## Hf3Cu4Si2 (P-62m), Ag substituting for Cu (12-fold site), 1 in 12
vdW-DF2 results
density of states within about 0.4 eV of the Fermi level: 0.352 states/eV per atom

## Ca2Ni3GaSi4 (P-4m2)
r2SCAN results
density of states within about 0.4 eV of the Fermi level: 0.382 states/eV per atom